## cubic yttrium oxide in Ia-3, N_O-V_O associate, charge +2, spin 1/2, about C1 symmetry, nucleus: Y with 5 O at 2.22 to 2.34 Å and 1 N at 2.39 Å, 2.39 Å from the atom with the most spin
DD-PBE0 on HSE06 geometries results
remark: the isotropic part lacks core polarization
isotropic ⁸⁹Y hyperfine coupling a: 4.88 MHz
axial ⁸⁹Y hyperfine coupling b (A∥ = a + 2b): -0.66 MHz